DFT results

Ni2B in I4/mcm; RPBE//rev-vdW-DF2 (remark: not checked against measurements); formation energy -0.27 eV/atom [lab value: formation enthalpy = -63.8 kJ/mol, or -0.22 eV/atom (tetragonal, 298 K)]
pyrite-type SiP2; rev-vdW-DF2 (remark: not checked against measurements); formation energy (from solid Si and black phosphorus) -0.15 eV/atom
hexagonal Cu3P; RPBE//rev-vdW-DF2 (remark: not checked against measurements); formation energy (from solid Cu and black phosphorus) -0.03 eV/atom
Cu4O3 in Fddd; optB88-vdW//rev-vdW-DF2 (remark: not checked against measurements; open d shells are described poorly without a U); formation energy -0.65 eV/atom
r-TiAl2; RPBE//rev-vdW-DF2; formation energy -0.42 eV/atom
CdI2-type CoBr2; RPBE//rev-vdW-DF2 (remark: not checked against measurements; open d shells are described poorly without a U); formation energy (from solid Co and Br₂ gas) -0.32 eV/atom
Ru2P in Pnma; r2SCAN+rVV10//rev-vdW-DF2 (remark: not checked against measurements; has imaginary modes); formation energy (from solid Ru and black phosphorus) -0.45 eV/atom
ScAl in Pm-3m; RPBE on rescaled r2SCAN geometries; formation energy -0.43 eV/atom